PBE0 gives a P dopant on a Se site (site 4 of 4) in 4M-yttrium fluoroselenide (site fraction 1/16) a total magnetization of the cell of 1 μ_B and a maximum atom-resolved spin moment of 0.562 μ_B. HSE03 predicts that a Cl dopant on a B site (next to 2 B) in orthorhombic molybdenum nickel boride (Mo₃NiB₃) (Cmcm, orthorhombic) (site fraction 1/18) has a mean density of states in a window of roughly ±0.4 eV centred on E_F of 0.350 states/eV per atom. HSE06 predicts that a N dopant on an O site (site 2 of 3) in monoclinic CsTaP₂O₈ (C2/m, monoclinic) (site fraction 1/24) has a calculated largest energy gap near the Fermi level of 2.676 eV, a calculated gap between the highest occupied and lowest unoccupied levels of 2.676 eV, a total magnetization of the cell of 1 μ_B and a maximum atom-resolved spin moment of 0.561 μ_B. HSE06 gives Ag substituting for Pt in BaPt4Ge12 (Im-3) (1 in 8) a mean density of states in a window of roughly ±0.4 eV centred on E_F of 0.391 states/eV per atom. r2SCAN+D3(BJ) predicts that the (001) surface of NbVB (I4/mmm) (19.5 Å film) has a work function of 3.60 eV. r2SCAN predicts that a Ni dopant on a Pd site (4-fold site) in hexagonal zirconium palladium silicide (ZrPd₆Si₄) (P6̄m2, hexagonal) (site fraction 1/18) has a lattice parameter a of 7.088 angstrom, a lattice parameter c of 3.730 angstrom, an avg. dopant–NN distance (4 neighbors) of 2.352 angstrom and a relative change in volume per atom of -0.984 %. PBEsol gives trigonal Hf-Ta-Ga compound Hf₃Ta₂Ga₃ (P3̄1m, trigonal) a mean density of states in a window of roughly ±0.4 eV centred on E_F of 0.545 states/eV per atom. HSE06 gives orthorhombic silver selenate (Fddd, orthorhombic) a calculated minimum direct band gap of 2.555 eV. r2SCAN predicts that a Ti dopant on a Cr site in cubic Cr-Rh compound CrRh₃ (Pm3̄m, cubic) (site fraction 1/8) has a mean density of states in a window of roughly ±0.4 eV centred on E_F of 0.965 states/eV per atom, a spin polarisation near the Fermi level of 23.71 %, a total magnetization of the cell of 12.26 μ_B and a maximum atom-resolved spin moment of 2.949 μ_B. HSE06 predicts that a neutral In-on-P antisite (next to 4 Ga) in monoclinic InGa₃P₃Sb (Pm, monoclinic) (cell size N_atoms = 32) has a calculated gap between the highest occupied and lowest unoccupied levels of 0.030 eV. r2SCAN predicts that a neutral S monovacancy (site 1 of 2) in tetragonal Sc₄AsS₃ (I4/mmm, tetragonal) (cell size N_atoms = 32) has a mean density of states in a window of roughly ±0.4 eV centred on E_F of 0.496 states/eV per atom. HSE06 gives a Mo dopant on a Ta site in wolframite indium tantalate (P2/c, monoclinic) (site fraction 1/4) a ΔE_sub of 4.22 eV. r2SCAN+rVV10 predicts that a neutral Ag-on-Na antisite (site 2 of 2) in rhombohedral sodium silver lead chloride (Na₂AgPbCl₆) (R3, rhombohedral) (cell size N_atoms = 30) has a mean density of states in a window of roughly ±0.4 eV centred on E_F of 0.349 states/eV per atom. r2SCAN+rVV10 predicts that tetragonal Zn₄Te₃Se (I4mm, tetragonal) has a mean atomic volume of 26.4 Å^3/atom. r2SCAN predicts that FeNiSnO4 (Imma) has a mean density of states in a window of roughly ±0.4 eV centred on E_F of 0.181 states/eV per atom, a spin polarisation near the Fermi level of -94.45 % and a maximum atom-resolved spin moment of 3.356 μ_B. PBEsol gives the (0001) facet of heazlewoodite (trinickel disulfide) (4.7 Å thick) a work function of 5.37 eV. r2SCAN predicts that the (111) surface of Ni8N (Fm-3m) (8.2 Å film) has a mean nearest-neighbour (NN) spacing of 1.992 angstrom, a film thickness (nucleus to nucleus) of 6.160 angstrom and a minimum atomic pair distance r_min of 1.832 angstrom. PBEsol+DMFT gives a neutral Sc-on-Ga antisite in cubic Sc-Co-Ni-Ga compound ScCoNiGa (F4̄3m, cubic) (cell size N_atoms = 32) a maximum dynamically screened moment of a d shell in the paramagnetic state of 0.442 μ_B and a maximum equal-time d-shell moment of 1.447 μ_B. r2SCAN+D3(BJ) predicts that a 2D sheet of monoclinic HfSbSe₄ (C2/m, monoclinic) (N = 2 layers) (remark: doubtful) has a work function of 5.76 eV. PBEsol gives triclinic Pd-Cd-Ga compound Pd₄CdGa (P1, triclinic) a calculated electronic band gap of 0.00 eV. r2SCAN+rVV10 predicts that an In dopant on a Pd site in tetragonal palladium nickel germanide (PdNiGe) (P4/nmm, tetragonal) (12.5% In doping) has a mean density of states in a window of roughly ±0.4 eV centred on E_F of 0.381 states/eV per atom. HSE06 predicts that the (112̄0) facet of rhombohedral Ir-Co-Ni-Ga compound IrCo₂NiGa₄ (R3̄m, rhombohedral) (10.3 Å thick) (remark: doubtful: it includes the strain energy of another functional's geometry) has a surface energy of 1.27 J/m2. PBEsol gives a neutral P monovacancy (site 2 of 4) in monoclinic InGa₆P₄As₃ (Cm, monoclinic) (42-atom supercell, elemental reference states) a defect formation enthalpy ΔH_f of 3.35 eV. r2SCAN gives rhombohedral Ba-Ir-Rh-Cu compound BaIrRhCu (R3m, rhombohedral) a lattice parameter a of 4.366 angstrom and a lattice parameter c of 16.51 angstrom. PBEsol gives the (100) surface of Hf2Te (C2/m) (22.6 Å film) a mean density of states in a window of roughly ±0.2 eV centred on E_F of 0.768 states/eV per atom. PBEsol gives the (110) facet of cubic Ta-W-Mn compound Ta₂WMn (Fm3̄m, cubic) (4.4 Å thick) a surface energy of 3.01 J/m2. HSE06 predicts that the (001) facet of orthorhombic barium antimonide (Ba₅Sb₄) (Cmce, orthorhombic) (13.5 Å thick) has a surface energy of 0.38 J/m2. r2SCAN+rVV10 gives a neutral Zn-on-Ir antisite in rhombohedral Sc-Ir-Ni-Zn compound Sc₄IrNi₂Zn (R3̄m, rhombohedral) (cell size N_atoms = 32) a mean density of states in a window of roughly ±0.4 eV centred on E_F of 0.624 states/eV per atom. PBEsol predicts that the (110) surface of Pd5Ni (P4/mmm) (5.8 Å film) has a surface energy of 1.98 J/m2. r2SCAN+D3(BJ) gives monoclinic AsP₃Se₆ (Cm, monoclinic) a formation enthalpy of 0.01 eV/atom. PET-OMat-S (machine-learned potential) predicts that TiTaCo6 (Pmm2) has a mean atomic volume of 11.9 Å^3/atom. SCAN+rVV10 gives Ni substituting for Co in CoPtF6 (R-3) (1 in 4) (remark: doubtful: it includes the strain energy of another functional's geometry) a ΔE_sub of -0.10 eV.